With r2SCAN+SOC, we obtain for electron carriers in monoclinic PtSnS₄ [P2/m] (remark: The undoped crystal's own electrons and holes change the coefficient by 10 μV/K or more up to 10¹⁸ per cm³ at 900 K, and the second set's often at heavier doping and lower temperature too. Those values hang on the gap, and on giving electrons and holes the same relaxation time. r2SCAN usually makes a gap too narrow. HSE06 gives these bands a gap of 1.82 eV) an absolute Seebeck coefficient S(T = 300 K) at doping level N = 1e+18 cm⁻³ of -558 μV/K, an absolute Seebeck coefficient S(T = 300 K) at doping level N = 1e+19 cm⁻³ of -362 μV/K, an absolute Seebeck coefficient S(T = 300 K) at doping level N = 1e+20 cm⁻³ of -182 μV/K and an absolute Seebeck coefficient S(T = 300 K) at doping level N = 1e+21 cm⁻³ of -78 μV/K.
With HSE06+SOC, we obtain for electron carriers in monoclinic CsSi(P₂O₇)F [P2₁] an absolute Seebeck coefficient S(T = 300 K) at doping level N = 1e+18 cm⁻³ of -411 μV/K, an absolute Seebeck coefficient S(T = 300 K) at doping level N = 1e+19 cm⁻³ of -220 μV/K and an absolute Seebeck coefficient S(T = 300 K) at doping level N = 1e+20 cm⁻³ of -72 μV/K.
With HSE06+SOC, we obtain for electron carriers in triclinic KH₂PO₄ [P1̄] an absolute Seebeck coefficient S(T = 300 K) at doping level N = 1e+18 cm⁻³ of -409 μV/K, an absolute Seebeck coefficient S(T = 300 K) at doping level N = 1e+19 cm⁻³ of -218 μV/K and an absolute Seebeck coefficient S(T = 300 K) at doping level N = 1e+20 cm⁻³ of -71 μV/K.
Calculations on holes in Ba5B4O10F2 [C2/c] with HSE06+SOC (remark: The holes are so heavy that they may hop rather than move in bands, which the calculation assumes) yield an absolute Seebeck coefficient S(T = 300 K) at doping level N = 1e+18 cm⁻³ of 678 μV/K, an absolute Seebeck coefficient S(T = 300 K) at doping level N = 1e+19 cm⁻³ of 480 μV/K, an absolute Seebeck coefficient S(T = 300 K) at doping level N = 1e+20 cm⁻³ of 282 μV/K and an absolute Seebeck coefficient S(T = 300 K) at doping level N = 1e+21 cm⁻³ of 90 μV/K.
Calculations on p-type carriers in monoclinic LiCaGaN₂ [P2₁/c] with HSE06+SOC yield an absolute Seebeck coefficient S(T = 300 K) at doping level N = 1e+18 cm⁻³ of 596 μV/K, an absolute Seebeck coefficient S(T = 300 K) at doping level N = 1e+19 cm⁻³ of 400 μV/K, an absolute Seebeck coefficient S(T = 300 K) at doping level N = 1e+20 cm⁻³ of 218 μV/K and an absolute Seebeck coefficient S(T = 300 K) at doping level N = 1e+21 cm⁻³ of 77 μV/K.
With r2SCAN+SOC, we obtain for electrons in Cu2HgSiSe4 [Pmn21] (remark: The undoped crystal's own electrons and holes change the coefficient by 10 μV/K or more up to 10¹⁸ per cm³ at 600 K and up to 10¹⁹ at 900 K, and the second set's often at heavier doping and lower temperature too. Those values hang on the gap, and on giving electrons and holes the same relaxation time. r2SCAN usually makes a gap too narrow. HSE06 gives these bands a gap of 1.01 eV) an absolute Seebeck coefficient S(T = 300 K) at doping level N = 1e+18 cm⁻³ of -183 μV/K, an absolute Seebeck coefficient S(T = 300 K) at doping level N = 1e+19 cm⁻³ of -65 μV/K and an absolute Seebeck coefficient S(T = 300 K) at doping level N = 1e+20 cm⁻³ of -24 μV/K.
With HSE06+SOC, we obtain for electron carriers in rhombohedral PbTi₄(PO₄)₆ [R3̄] (remark: The electrons are so heavy that they may hop rather than move in bands, which the calculation assumes) an absolute Seebeck coefficient S(T = 300 K) at doping level N = 1e+18 cm⁻³ of -814 μV/K, an absolute Seebeck coefficient S(T = 300 K) at doping level N = 1e+19 cm⁻³ of -616 μV/K, an absolute Seebeck coefficient S(T = 300 K) at doping level N = 1e+20 cm⁻³ of -418 μV/K and an absolute Seebeck coefficient S(T = 300 K) at doping level N = 1e+21 cm⁻³ of -225 μV/K.
With r2SCAN+SOC, we obtain for electron carriers in orthorhombic K₂SO₄ an absolute Seebeck coefficient S(T = 300 K) at doping level N = 1e+18 cm⁻³ of -408 μV/K, an absolute Seebeck coefficient S(T = 300 K) at doping level N = 1e+19 cm⁻³ of -217 μV/K and an absolute Seebeck coefficient S(T = 300 K) at doping level N = 1e+20 cm⁻³ of -70 μV/K.